Simulation summary

Crystal & Space group & Case & Functional & Remark & Result \\
\hline
BaY2PdO5 & No. 127 & T = 600 K & r²SCAN & - & third- to second-order force ratio F_3/F_2 in percent at classical thermal displacements 21; 100 × τ_4ph⁻¹/τ_total⁻¹ for heat-carrying modes 17; percentage contribution of tunneling to thermal conductivity 34 \\
cubic LaAlO3 & No. 221 & electron transport & r²SCAN with spin–orbit coupling & - & thermoelectric power (TEP) at 600 K with doping of 1e+18 per cubic centimetre -571 μV K⁻¹; thermoelectric power (TEP) at 600 K with doping of 1e+19 per cubic centimetre -374 μV K⁻¹; thermoelectric power (TEP) at 600 K with doping of 1e+20 per cubic centimetre -187 μV K⁻¹; thermoelectric power (TEP) at 600 K with doping of 1e+21 per cubic centimetre -56 μV K⁻¹ \\
Pt2Se3S & P-3m1 & - & r²SCAN+rVV10 & - & average volume per atom 20.7 Å3/atom \\
Ba2FeInO5 & No. 36 & T = 300 K & r²SCAN+U & - & lattice thermal conductivity κ_L 2.4 W m-1 K-1; isotope-pure lattice thermal conductivity (LTC) 2.4 W m-1 K-1; lattice thermal conductivity at a grain size of 100 nm 1.9 W m-1 K-1; lattice contribution to the thermal diffusivity 1.1 mm²/s; volumetric heat capacity at constant volume 2.20 MJ/(m³ K); C_v-weighted anharmonic phonon linewidth as % of frequency 3.8 \\
Ba7Ti(BO3)6 & No. 148 & T = 600 K & r²SCAN & - & cutoff frequency for 50% of the phonon heat transport in 100 nm grains 40 cm^-1; cutoff frequency for 90% of the phonon heat transport in 100 nm grains 267 cm^-1 \\
ordered Mg0.5Zn0.5Se & No. 8 & holes & HSE06 with spin–orbit coupling & - & peak τ-scaled power factor σS²/τ at 300 K 8.2 ×10¹⁰ W/(m K² s); peak τ-scaled power factor σS²/τ at 600 K 24 ×10¹⁰ W/(m K² s); peak τ-scaled power factor σS²/τ at 900 K 43 ×10¹⁰ W/(m K² s) \\
SnTa3(PO4)6 & R3 & - & PBEsol+U & signs depend on the cell's orientation & d11 coefficient 0.8 pC/N; d14 coefficient 1.8 pC/N; d15 coefficient -14.4 pC/N; d22 coefficient 0.5 pC/N; d31 coefficient 0.7 pC/N; d33 coefficient -0.6 pC/N \\
NaMo2(PO4)3 & C2 & - & r²SCAN+U & - & F_vib(50 K) 89 meV/atom; F_vib(100 K) 87 meV/atom; F_vib(200 K) 79 meV/atom; F_vib(298 K) 64 meV/atom; F_vib(600 K) -13 meV/atom; F_vib(1000 K) -166 meV/atom \\